With PBEsol on HSE06 geometries, we obtain for a Mo substitutional on Sn (Mo_Sn) in rutile tin dioxide (space group P42/mnm, No. 136) (charge +1, spin 1/2, about D2h symmetry, nucleus: Mo with 6 O at 1.94 to 1.99 Å, part of the defect and with the most spin) (remark: transition-metal guests' couplings missed their lab check; the orbital term is left out, and may be large) an isotropic ⁹⁵Mo hyperfine coupling a of 11.6 MHz and an anisotropic ⁹⁵Mo hyperfine constant b (A∥ = a + 2b) of 28.6 MHz.